DFT results

crystal, symmetry, system, theory, computed Kane energy of the transition across the least direct gap [eV]
NaGaTeO5, #15, "gap: HSE06, wavelength: 589, thickness: 500", DFT-r2SCAN, 0.00
Cs2P2S6, Immm, -, DFT-r2SCAN, 0.00
monoclinic Y2MoO6, -, -, DFT-r2SCAN, 0.00
CdGaPS, #160, -, r2SCAN+rVV10, 8.26
sanmartinite (zinc tungstate), -, "gap: HSE06, wavelength: 589, thickness: 500", DFT-r2SCAN, 0.41
ordered BeTe0.6Se0.4, #5, -, DFT-r2SCAN, 0.02
magnesium manganese telluride MgMnTe2, #115, "gap: HSE06, wavelength: 589, thickness: 200", DFT-r2SCAN, 0.01
TiGeO4, #109, -, DFT-r2SCAN, 0.00
wurtzite zinc oxide, #186, "gap: G0W0, wavelength: 589, thickness: 500", DFT-r2SCAN, 3.21
LiGaS2 (lithium thiogallate), #33, "gap: G0W0, wavelength: 589, thickness: 500", DFT-r2SCAN, 3.13
Ti3GeO8, C222, "gap: HSE06, wavelength: 589, thickness: 500", DFT-r2SCAN, 0.01
HfO2 (hafnia), #29, "gap: G0W0, wavelength: 532, thickness: 500", DFT-r2SCAN, 0.01